Q: What does r²SCAN on r²SCAN+rVV10 geometries give for a surface Al atom (bonded to 3 O, and to F of the adsorbate; 0.2 Å above the adsorbate-free surface's top heavy atom) beside reacted SiMe3F (split into C2H6FSi (on Al and O) and CH3 (on Al)) on bare α-Al2O3 (0001) substrate (surface concentration Γ = 0.73 nm⁻²) (remark: other products may be lower)?
A: The Bader effective charge of aluminum in the ground state is 2.48 e and the final-state Bader charge of Al, including the core-hole charge is 2.98 e.

Q: What does r²SCAN on r²SCAN+rVV10 geometries give for a surface Al atom (bonded to 3 N, and to F of the adsorbate; 0.2 Å below the adsorbate-free surface's top heavy atom; one of 2 alike) beside intact adsorbed SiF4 on pristine AlN (10-10) facet (surface concentration Γ = 1.08 nm⁻²) (remark: at best metastable, as a reacted form is lower)?
A: The Bader effective charge of aluminum in the ground state is 2.38 e and the final-state Bader charge of Al, including the core-hole charge is 2.65 e.